First-principles data

* zincblende gallium arsenide [F-43m, cubic], substitutional tin on the gallium site next to the hydrogen interstitial, charge 0: r²SCAN (remark: such values missed their lab check; one k-point can split like atoms by about 0.3 eV) initial-state As 3d binding-energy shift from the perfect crystal (mean over 3 atoms 2.6 Å from the defect's centre) 0.05 eV, initial-state As 3d binding-energy shift from the perfect crystal (mean over 3 atoms 3.5 Å from the defect's centre) 0.01 eV, initial-state As 3d binding-energy shift from the perfect crystal (one atom 3.7 Å from the defect's centre) -0.12 eV, initial-state As 3d binding-energy shift from the perfect crystal (one atom 4.7 Å from the defect's centre) 0.05 eV, initial-state As 3d binding-energy shift from the perfect crystal (mean over 3 atoms 5.4 Å from the defect's centre) -0.06 eV
* cubic boron arsenide, arsenic on the boron site next to substitutional beryllium on the boron site, charge -1: r²SCAN (remark: such values missed their lab check; one k-point can split like atoms by about 0.3 eV) initial-state As 3d binding-energy shift from the perfect crystal (one atom 1.4 Å from the defect's centre) -0.51 eV, initial-state As 3d binding-energy shift from the perfect crystal (one atom 1.8 Å from the defect's centre) -0.21 eV, initial-state As 3d binding-energy shift from the perfect crystal (mean over 2 atoms 2.7 Å from the defect's centre) -0.96 eV, initial-state As 3d binding-energy shift from the perfect crystal (mean over 2 atoms 2.9 Å from the defect's centre) -0.23 eV, initial-state As 3d binding-energy shift from the perfect crystal (one atom 3.7 Å from the defect's centre) -0.95 eV, initial-state As 3d binding-energy shift from the perfect crystal (one atom 4.0 Å from the defect's centre) -0.28 eV